| compound | case | functional | remark | result |
|---|---|---|---|---|
| anatase TiO2 co-doped with 2 Mg and 4 Sb on Ti sites per 12 formula units | space group P-1, lowest-energy configuration sampled, fully relaxed at zero pressure | r2SCAN+rVV10 | not checked against measurements | computed band gap 3.38 eV |
| layered hexagonal GaN doped with 4.17 cat% Dy, held flat | zero stress, one Ga46Dy2N48 special quasirandom structure (SQS) | LDA | the same calculation in HSE06 missed its lab check; 4f levels left out | computed band gap (counting any defect levels) 1.60 eV |
| perovskite SrZrO3 with 1 Zr replaced by C in a supercell of 8 formula units | sp. gr. P1, zero external stress | HSE06 on r2SCAN+rVV10 geometries | not checked against measurements | computed band gap 5.48 eV |
| antipolar orthorhombic (Pbca) HfO2 with Y on 6.25% of the cation sites and Ta on 6.25% of the cation sites | clamped to the polar phase's (001) plane at -2% biaxial strain, in its own lowest orientation, one quasi-random Hf28Y2Ta2O64 cell | r2SCAN+rVV10 | not checked against measurements | computed band gap (counting any defect levels) 4.21 eV |
| (Ca, Zr) co-doped layered hexagonal AlN with 16.7% Ca and 16.7% Zr on the cation sites, layers held flat | Al32Ca8Zr8N48 SQS supercell, one configuration, coherent with wurtzite (0001) at 0% biaxial strain | HSE06 on r2SCAN+rVV10 geometries | this method missed its lab check | computed band gap (counting any defect levels) 1.71 eV |
| layered hexagonal (held flat) AlN with Be on 4.17% of the cation sites and Ti on 4.17% of the cation sites | stress-free, one quasi-random Al44Be2Ti2N48 cell | HSE06 on r2SCAN+rVV10 geometries | this method missed its lab check | computed band gap (counting any defect levels) 3.08 eV |
| layered hexagonal ZnS doped with 8.33 cat% Cd, held flat | zero stress, one Zn44Cd4S48 special quasirandom structure (SQS) | HSE06 on r2SCAN+rVV10 geometries | this method missed its lab check | computed band gap (counting any defect levels) 2.57 eV |
| rock-salt MgO with 1 Zr on Mg sites and 1 Mg vacancy in a 16-formula-unit supercell | space group I4/mmm, lowest-energy configuration sampled, fully relaxed at zero pressure | DD-PBE0 on r2SCAN+rVV10 geometries | not checked against measurements | computed band gap 7.75 eV |
| antipolar orthorhombic (Pbca) HfO2 with La on 12.5% of the cation sites and compensating vacancies on 3.12% of the O sites, with the dopants clustered on neighbouring sites | Hf28La4O62 supercell, zero stress | r2SCAN+rVV10 | not checked against measurements | computed band gap (counting any defect levels) 4.30 eV |
| vacancy-compensated La-doped HfO2 in the antipolar Pbca structure, 6.25% La on cation sites, 1.56% V_O on O sites | -2% biaxial strain relative to the polar phase's (001) plane, lowest-energy orientation for this phase, one Hf30La2O63 SQS cell | PBEsol | not checked against measurements | computed band gap (counting any defect levels) 3.65 eV |
| perovskite BaZrO3 with 1 Al for Zr and 1 interstitial H in 8 formula units | lowest arrangement found, stress-free, space group Pm | DD-PBE0 on r2SCAN+rVV10 geometries | not checked against measurements; its symmetry isn't settled | computed band gap 4.95 eV |
| (010) 180° DW in polar Pca21-phase ZrO2 | with the tetragonal pattern reversed and the polar layers in register, which is locally Pbca | HSE06 on r2SCAN+rVV10 geometries | not checked against measurements | computed band gap (of a single domain, on the supercell's k-mesh) 5.53 eV; computed band gap (with the walls, on the supercell's k-mesh) 5.48 eV |
| orthorhombic antipolar ZrO2 (space group No. 61, Pbca) containing lanthanum on 9.38% and vanadium on 9.38% of its cation sites | zero stress, one Zr26La3V3O64 special quasirandom structure (SQS) | HSE06 on r2SCAN+rVV10 geometries | not checked against measurements | computed band gap (counting any defect levels) 2.79 eV |
| polar o-ZrO2 with 3.12% of the cations replaced by Zn and 1.56% of the O sites left vacant as compensation | (111) thin film, in-plane biaxial strain -2%, one Zr31ZnO63 quasirandom supercell, homogeneous ferroelectric switching along the polar/spacer layer-exchange path | HSE06 on r2SCAN+rVV10 geometries | - | computed band gap (at the transition state) 5.21 eV |
| antipolar orthorhombic (Pbca) ZrO2 with Al on 6.25% of the cation sites and Ta on 6.25% of the cation sites | clamped to the polar phase's (001) plane at 0% biaxial strain, in its own lowest orientation, one quasi-random Zr28Al2Ta2O64 cell | HSE06 on r2SCAN+rVV10 geometries | not checked against measurements | computed band gap (counting any defect levels) 5.18 eV |
| rutile TiO2 with 1 Ga for Ti and 1 interstitial Li in 16 formula units | lowest arrangement found, stress-free, space group Cm | DD-PBE0 on r2SCAN+rVV10 geometries | not checked against measurements; the rutile cell can't hold a distortion that may lower it | computed band gap 3.24 eV |
| zinc blende AlN with Be on 25% of the cation sites and Si on 25% of the cation sites | stress-free, one quasi-random Al24Be12Si12N48 cell | r2SCAN | the same calculation in HSE06 missed its lab check | computed band gap (counting any defect levels) 3.15 eV |
| Ruddlesden-Popper Sr5Ti4O13 supercell (2 f.u.) in which Ba replaces 1 of the Sr atoms | sp. gr. C2, zero external stress | LDA | not checked against measurements | computed band gap 1.79 eV |
| Zn-Si co-doped wurtzite GaN with 8.33% Zn and 8.33% Si on the cation sites | (0001) film, ε_xx = ε_yy = -2%, single SQS cell (Ga40Zn4Si4N48), lowest unconstrained switching pathway found, 48 f.u. switched | HSE06 on r2SCAN+rVV10 geometries | - | computed band gap (at the transition state) 3.01 eV |
| bilayer with ZrSe2 below and SnSSe above, AbC BaC stacking, SnSSe layered S-Sn-Se from the bottom | stacking sequence read from the bottom up, capital letters denote anions, lattice-matched by strain | HSE06 on r2SCAN+rVV10 geometries | not checked against measurements | computed band gap 0.90 eV |
| polar orthorhombic (Pca21) Hf0.5Zr0.5O2 with Sr on 3.12% of the cation sites and compensating vacancies on 1.56% of the O sites | (001) film at -1% biaxial strain, one quasi-random Zr16Hf15SrO63 cell | HSE06 on r2SCAN+rVV10 geometries | not checked against measurements | computed band gap (counting any defect levels) 5.22 eV |
| a bilayer of MoSiGeN4 (N-Si-N-Mo-N-Ge-N from the bottom) on MoSi2N4 in AbBcBbA BaAcAaB stacking | sites lettered from the bottom, anions in capitals, strained to a common lattice | LDA | not checked against measurements | computed band gap 1.49 eV |
| tetragonal ZrO2:La,Nb (P42/nmc, 6.25% La and 6.25% Nb relative to all cations) | 0% biaxial strain relative to the polar phase's (001) plane, lowest-energy orientation for this phase, one Zr28La2Nb2O64 SQS cell | LDA | not checked against measurements | computed band gap (counting any defect levels) 3.27 eV |
| wurtzite AlN with In on 8.33% of the cation sites and Y on 8.33% of the cation sites | stress-free, one quasi-random Al40In4Y4N48 cell, lowest unconstrained path found for polarization reversal in 48 formula units | HSE06 on r2SCAN+rVV10 geometries | - | computed band gap (at the transition state) 3.92 eV |
| layered hexagonal BeO doped with 16.7 cat% Mg, held flat | zero stress, one Be40Mg8O48 special quasirandom structure (SQS) | LDA | the same calculation in HSE06 missed its lab check | computed band gap (counting any defect levels) 5.40 eV |
| La/H co-substituted tetragonal ZrO2 of space group P42/nmc, with La on 3.12% of cation sites and H on 1.56% of anion sites | zero stress, one Zr31LaO63H special quasirandom structure (SQS) | HSE06 on r2SCAN+rVV10 geometries | not checked against measurements | computed band gap (counting any defect levels) 5.43 eV |
| bilayer with PtS2 below and PtSSe above, AbC BaC stacking, PtSSe layered Se-Pt-S from the bottom | stacking sequence read from the bottom up, capital letters denote anions, lattice-matched by strain | HSE06 on r2SCAN+rVV10 geometries | not checked against measurements | computed band gap 1.66 eV |
| Pca2₁ HfO2 with Y on 6.25% and Nb on 6.25% of the cation sites | (001) film, ε_xx = ε_yy = +2%, single SQS cell (Hf28Y2Nb2O64), lowest unconstrained switching pathway found, 32 f.u. switched | HSE06 on r2SCAN+rVV10 geometries | - | computed band gap (at the transition state) 4.78 eV |
| vacancy-compensated Ca-doped HfO2 in the antipolar Pbca structure, 6.25% Ca on cation sites, 3.12% V_O on O sites | 0% biaxial strain relative to the polar phase's (111) plane, lowest-energy orientation for this phase, one Hf30Ca2O62 SQS cell | HSE06 on r2SCAN+rVV10 geometries | not checked against measurements | computed band gap (counting any defect levels) 5.29 eV |
| Si-Ce co-doped m-HfO2 (P21/c), 3.12 cat% Si and 3.12 cat% Ce | zero stress, one Hf30SiCeO64 special quasirandom structure (SQS) | HSE06 | not checked against measurements | computed band gap (counting any defect levels) 4.24 eV |
| vacancy-compensated Y-doped HfO2 in the antipolar Pbca structure, 6.25% Y on cation sites, 1.56% V_O on O sites | 0% biaxial strain relative to the polar phase's (111) plane, lowest-energy orientation for this phase, one Hf30Y2O63 SQS cell | HSE06 on r2SCAN+rVV10 geometries | not checked against measurements | computed band gap (counting any defect levels) 5.51 eV |
| zinc blende AlN with Mg on 12.5% of the cation sites and Ge on 12.5% of the cation sites | stress-free, one quasi-random Al36Mg6Ge6N48 cell | HSE06 on r2SCAN+rVV10 geometries | this method missed its lab check | computed band gap (counting any defect levels) 3.69 eV |